DFT results

HfO2 (Pca21), N on O's site next to Sc on Hf's site, charge +3, spin 1/2, on the O site with 3 Hf at a mean 2.10 Å, about C1 symmetry, nucleus: O with 4 Hf at 2.11 to 2.34 Å, 3.61 Å from the atom with the most spin / HSE06 (remark: the electron may be partly the host's own) / isotropic ¹⁷O HFCC: -3.22 MHz / electron–nuclear dipolar coupling constant T for ¹⁷O (A∥ = A_iso + 2T): -1.59 MHz / e²qQ/h for ¹⁷O: 0.93 MHz / asymmetry of the EFG tensor: 0.57 / Voronoi spin population of the atom: 0.009 electrons / spin-up minus spin-down p occupation in the atom's PAW sphere: 0.007 electrons